At the LDA level, LaAt$_{3}$ (Cmcm) shows a volume per atom of 40 A^3/atom. At the r²SCAN level, SrLaNiO$_{4}$ (I4mm) shows a volume per atom of 13 A^3/atom. At the rVV10 level, YPSe$_{4}$ (P$\bar{1}$) shows a volume per atom of 27 A^3/atom. According to r2SCAN+rVV10, TiCr3Te8 (R-3m) has a volume per atom of 27 A^3/atom. At the r²SCAN level, Hf$_{2}$RuSi$_{2}$ (C2/m) shows a volume per atom of 16 A^3/atom. At the EAM (force field) level, Pd$_{3}$AgCu$_{2}$ (P$\bar{3}$m1) shows a volume per atom of 14 A^3/atom. According to PBEsol, Mn$_{2}$Fe$_{4}$Co (C2) (remark: doubtful: it relaxed to a cell whose proportions differ from the given one's by over 8%) has a volume per atom of 10 A^3/atom. At the PBEsol level, ZrNb$_{3}$Ru (R3m) shows a volume per atom of 17 A^3/atom. According to PBEsol, Sn2HgBi2 (P-1) has a volume per atom of 28 A^3/atom. At the r2SCAN+SOC level, LaY3Sn4 (Cm) shows a volume per atom of 29 A^3/atom. According to MACE-MPA-0 (machine-learned potential), Pt$_{2}$Ni$_{8}$Ga (C2/m) has a volume per atom of 12 A^3/atom. According to r²SCAN, SrScCuSSe2 (Cmcm) has a volume per atom of 22 A^3/atom.